DFT results

platinum bismuth selenide (Pt3Bi2Se2) in #199, Pb-on-Pt substitution (Pb_Pt), 1/12 substitution / PET-OMat-S (machine-learned potential) / substitution energy E_sub 1.3 eV
ZrGa2-type TiAl2, Co-on-Al substitution (Co_Al) (site 3 of 3), 1/24 substitution / MS-PBEl (remark: doubtful: it includes the strain energy of another functional's geometry) / substitution energy E_sub 0.5 eV
hafnium zirconium niobium nitride (HfZr3NbN5) in #8, O-on-N substitution (O_N) (site 5 of 5), 1/15 substitution / r²SCAN / substitution energy E_sub -1.6 eV
ZrCuSiAs-type LaZnAsO, Cu-on-Zn substitution (Cu_Zn), 1/8 substitution / PET-OMat-S (machine-learned potential) / substitution energy E_sub 0.4 eV
intermetallic WPt6Ag in #123, Mg-on-Ag substitution (Mg_Ag), 1/4 substitution / r2SCAN+SOC / substitution energy E_sub -2.3 eV
hcp cobalt in #194, substitutional Ge atom (Ge_Co), 1/36 substitution / PBEsol / substitution energy E_sub -0.6 eV
Ti2TaNbC4 in I4/mmm, Si substituting for C (next to 2 Nb, 2 Ta and 2 Ti), 1 in 16 / PBEsol / substitution energy E_sub 3.7 eV
Ca3La3Pd4 in C2, Li substituting for Pd (site 1 of 3), 1 in 12 / PBEsol / substitution energy E_sub 1.8 eV